Calculated properties

| Crystal | Symmetry | Case | Method | Remark | Result |
|---|---|---|---|---|---|
| cubic ScNi2(110)/cubic CdF2(110) junction | - | - | r2SCAN+rVV10 | this method failed a lab check: work of separation | work of separation 3.11 J/m² |
| tetragonal Ag2ZnSnS4(001)/hexagonal WSe2(0001) junction | - | - | r2SCAN+rVV10 | - | work of separation 0.373 J/m²; shortest distance across 2.77 Å; interface dipole 0.459 eV |
| Fm-3m BaF2(111) on Fm-3m K2S(111) | - | - | r2SCAN+rVV10 | - | work of separation 0.225 J/m²; shortest distance across 2.64 Å; interface dipole 0.292 eV |
| I4/mcm Zr2Si(101) on P42/mnm TiO2(110) | - | - | r2SCAN+rVV10 | - | shortest distance across 1.73 Å; interface dipole -1.71 eV |
| cubic YB12(100)/cubic C(110) junction, coincidence cell 2 | - | - | r2SCAN+rVV10 | this method failed a lab check: work of separation | work of separation 4.77 J/m² |
| In0.25Ga0.75As0.6875Sb0.3125/AlSb0.4375As0.5625 on a (001) InP substrate | - | - | HSE06+SOC | - | electron barrier from the first layer into the second 0.580 eV; hole barrier from the first layer into the second 0.423 eV; calculated first layer's gap 0.550 eV; calculated second layer's gap 1.55 eV |
| cubic MgO(100)/orthorhombic TcP3(100) junction | - | - | r2SCAN+rVV10 | - | work of separation 0.572 J/m²; shortest distance across 2.66 Å; interface dipole -0.437 eV |
| (111)-oriented orthorhombic Mn5B6 surface | Cmmm, orthorhombic | - | r²SCAN | - | surface energy 2.40 J/m² |
| trigonal Sc6In2O | P-3m1, trigonal | partner: Mg(0001) | r2SCAN+rVV10 | - | work of adhesion to Mg(0001) by r2SCAN+rVV10 1.89 J/m²; wetting ratio with Mg(0001) by r2SCAN+rVV10 1.34 |
| monoclinic ZrS3(001)/cubic Y2Ti2O7(110) interface | - | - | r2SCAN+rVV10 with HSE06 band edges | - | valence offset (film less substrate) 0.128 eV; conduction offset (film less substrate) -2.41 eV |
| GaN channel with an a-Si0.9B0.1O1.95 dielectric | - | - | r2SCAN with hybrid band edges | a learned potential made the glass | hole barrier 2.81 eV |
| cubic Er4Ir7Ga6 | Im-3m, cubic | - | r2SCAN+rVV10 | - | work of adhesion to Cu(001) by r2SCAN+rVV10 3.12 J/m² |
| Mg2Zn2InNS4 | Pca21 | - | an estimate of the branch point (r2SCAN) | - | height of the branch point above the valence-band top 1.71 eV |
| Ta3CoB5 | R32 | (01-12) surface, no spin | r²SCAN | - | work function 4.28 eV |
| cubic Pt(111)/rhombohedral MgTiO3(0001) junction | - | - | r2SCAN+rVV10 | - | shortest distance across 2.55 Å; interface dipole 2.02 eV |
| Fm-3m Li2Te(111) on Fm-3m Mg2Sn(111) | - | - | r2SCAN+rVV10 with HSE06 band edges | - | valence offset (film less substrate) -2.62 eV; conduction offset (film less substrate) 0.259 eV |
| orthorhombic Mg7Zn8In5N5S15 | Pmc21, orthorhombic | - | HSE | - | calculated least direct gap 1.41 eV; calculated band gap with spin-orbit coupling 1.39 eV |
| P42/mnm RuO2(100) on Fm-3m CdF2(110) | - | - | r2SCAN+rVV10 | - | shortest distance across 2.05 Å; interface dipole 1.71 eV |
| cubic YPt2(110)/cubic Li3Sb(110) contact, coincidence cell 3 | - | - | r2SCAN+rVV10 with HSE06 band edges | this method failed a lab check: a barrier's change between two metals on one substrate | electron barrier 0.722 eV; hole barrier 0.307 eV |
| cubic GaSb(110)/cubic NbFeSb(110) interface | - | - | r2SCAN+rVV10 with HSE06 band edges | - | valence offset (film less substrate) 0.106 eV; conduction offset (film less substrate) -0.536 eV |
| cubic NaF(100)/cubic Rb2PbCl6(100) interface | - | - | r2SCAN+rVV10 with HSE06 band edges | - | valence offset (film less substrate) -1.61 eV; conduction offset (film less substrate) 4.95 eV |
| Pm-3m HoHg(110) on P63mc AlN(11-20) | - | - | r2SCAN+rVV10 with HSE06 band edges | this method failed a lab check: a barrier's change between two metals on one substrate; 4f levels left out | electron barrier 2.52 eV; hole barrier 3.12 eV |
| cubic ZnTe(110)/rhombohedral RbTmO2(0001) junction, coincidence cell 2 | - | - | r2SCAN+rVV10 | - | work of separation 0.241 J/m²; shortest distance across 3.67 Å; interface dipole 1.80 eV |
| InGaAs2(001) contacted by Sb | - | - | r²SCAN | - | interface energy 0.464 J/m² |